Simulation summary

Within ωB97M-V//PBE0-D3(BJ), the gas-phase reaction BiCl2(NiPr2) → BiCl2 + NiPr2 (remark: not checked against measurements) is found to have a bond dissociation enthalpy at 298 K of 179.8 kJ/mol, a free energy change ΔG for the reaction at 298 K, 1 bar of 123 kJ/mol, a free energy change ΔG for the reaction at 500 K, 1 bar of 82 kJ/mol and a free energy change ΔG for the reaction at 700 K, 1 bar of 42 kJ/mol.
Within r2SCAN+rVV10//rev-vdW-DF2, SiI_ads → I_ads + Si_ads on the (110) surface of molybdenum (remark: the same calculation in rev-vdW-DF2 missed its lab check; the saddle is mainly another motion than the bond's breaking) is found to have an Ea from the adsorbed reactant of 0.15 eV.